With PET-MAD-S 1.6 (machine-learned potential), we obtain for HfTiCN [I41md] a lowest optical phonon at the zone centre (negative if imaginary) of 155.3 cm⁻¹.
Calculations on RbMgBiBr6 [P312] with DFT-HSE06 yield a calculated band gap of 4.33 eV.
With DFT (LDA), we obtain for ordered In0.2Al0.8P [R3m] an energy of formation of -0.54 eV per atom.
With DFT-PBEsol, we obtain for Ag3BiS4 [C2/m] a lowest optical phonon at the zone centre (negative if imaginary) of 36.34 cm⁻¹.
Calculations on Ge3Si11 [R3m] (+1.6% uniaxial strain along [1-100]) with DFT-HSE06 yield a volume of 20.8 Å³ per atom.
With DFT-HSE06, we obtain for MgLaAu2Zn2 [P-3m1] a density of states within about 0.2 eV of the Fermi level of 0.503 states/eV per atom, a shear modulus (Hill average) of 12.94 GPa, a Young's modulus (Hill average) of 36.80 GPa, an elastic constant C11 of 139.6 GPa, an elastic constant C12 of 73.57 GPa and an elastic constant C13 of 48.15 GPa.
With DFT-PBEsol, we obtain for NbCrCo [Imma] (at 12 GPa) a density of states within about 0.2 eV of the Fermi level of 1.292 states/eV per atom.
Calculations on LaAgCdAs2 [P3m1] with PET-OMAD-S (machine-learned potential) yield a bulk modulus of 68 GPa.
Calculations on SrMgIrGa [R3m] (on the lattice of SrMgNiGa) with HSE12 yield a calculated band gap of 0.00 eV.
Calculations on SrAg2Te2 [P-3m1] with DFT-r2SCAN (remark: without LO-TO splitting) yield a top optical phonon of 128 cm⁻¹.
Calculations on LiSbF6 [Fm-3m] with PET-MAD-S 1.6 (machine-learned potential) yield a longitudinal speed of sound in a polycrystal of 4.153 km/s, a transverse speed of sound in a polycrystal of 2.282 km/s and an elastic Debye temperature of 308.0 K.
Calculations on Pb2ZnSnSe4 [P2/m] with rev-vdW-DF2 yield a calculated band gap of 0.00 eV.
Calculations on In5As4Sb [I-4m2] with optB88-vdW (remark: doubtful: it includes the strain energy of another functional's geometry) yield an energy of formation of -0.18 eV per atom.
With DFT-r2SCAN, we obtain for In3As2 [P-3m1] (remark: without LO-TO splitting) a top optical phonon of 152 cm⁻¹.
With rVV10, we obtain for HfZr2S2Se4 [P3m1] (-0.75% biaxial strain in the (0001) plane) an energy relative to the unstrained cell of 1.210 meV/atom and a mean in-plane stress, positive in tension of -1.048 GPa.
When unstrained Si (Fd-3m) is measured, the thermal conductivity is 150 W/(m K) (bulk). When unstrained Si (diamond cubic, Fd-3m) is measured, the thermal conductivity is 150 W/(m K) (300 K). Calculations on lonsdaleite Si (+1.5% biaxial strain in the (0001) plane) with PET-OMat-S (machine-learned potential) yield a lowest optical phonon at the zone centre (negative if imaginary) of 109.9 cm⁻¹, a mean lattice thermal conductivity at 300 K of 103.8 W/(m K), a lattice thermal conductivity across the c axis at 300 K of 105.9 W/(m K), a lattice thermal conductivity along the c axis at 300 K of 99.62 W/(m K) and a mean lattice thermal conductivity at 300 K with a single isotope of each element of 109.9 W/(m K).
Calculations on HfTiNS [R3m] with DFT-r2SCAN yield an energy of formation of -1.69 eV per atom.
Calculations on Ti2W [I4/mmm] (+3% biaxial strain in the (001) plane) with r2SCAN+SOC yield a volume of 16.7 Å³ per atom.
Calculations on RbMoSeO6 [P312] with PBEsol+U (remark: doubtful: a missing or small moment may come from starting with too little spin, or none) yield a density of states within about 0.2 eV of the Fermi level of 0.203 states/eV per atom.
Experiment gives InAs0.4Sb0.6 (alloy, F-43m) an optical gap of 0.1 eV (298 K, approximate composition of gap minimum; may be raised by Moss-Burstein shift, optical absorption). With B3PW91, we obtain for ordered InAs0.4Sb0.6 [Imm2] a calculated smallest direct gap of 0.202 eV.
With PET-OMat-S (machine-learned potential), we obtain for A15 Nb3Rh a lowest optical phonon at the zone centre (negative if imaginary) of 117.3 cm⁻¹.
Calculations on YScIn2N4 [P2/m] with PET-OMAD-S (machine-learned potential) yield a lowest optical phonon at the zone centre (negative if imaginary) of 113.8 cm⁻¹, a mean lattice thermal conductivity at 300 K of 7.207 W/(m K) and a mean lattice thermal conductivity at 300 K with a single isotope of each element of 7.210 W/(m K).
With DFT-PBEsol, we obtain for La5YAu4Cd2 [I4mm] a lowest optical phonon at the zone centre (negative if imaginary) of 15.82 cm⁻¹.
Calculations on Mn2Fe4Al3Sn3 [Imm2] with DFT-PBEsol yield an energy of mixing from MnFe2Sn3 and MnFe2Al3 in the Cmmm structure of -4.001 meV/atom, a Poisson's ratio (Hill average) of 0.257, a longitudinal speed of sound in a polycrystal of 5.834 km/s, a transverse speed of sound in a polycrystal of 3.338 km/s and an elastic Debye temperature of 437.2 K.
With vdW-DF3-opt2, we obtain for BeZnGe2As4 [I-4] a volume of 21.4 Å³ per atom.
Calculations on PdNiGe [P4/nmm] with DFT-HSE06 yield an energy of formation of -0.58 eV per atom.
With HSE06+D3(BJ), we obtain for PtBr3I [C2/m] an energy of formation of -0.52 eV per atom.
Calculations on In2Sc3P4N [Cm] with DFT-HSE06 (remark: doubtful: it includes the strain energy of another functional's geometry) yield an energy of mixing from In2Sc3N5 and In2Sc3P5 in the C2/m structure of 89.72 meV/atom.
With DFT-r2SCAN, we obtain for Pd3FeAg2 [P4/mmm] a net moment of 0.66 μB per atom.
Calculations on CaMg3Se4 [Cm] with DFT-HSE06 yield a calculated band gap of 3.50 eV.
Calculations on KYS2 [R-3m] (-1% biaxial strain in the (11-20) plane) with r2SCAN+D3(BJ)-ATM yield a static permittivity of 10.5.
With MACE-MPA-0 (machine-learned potential), we obtain for CaY2Cu2Au [I4mm] a bulk modulus of 56 GPa.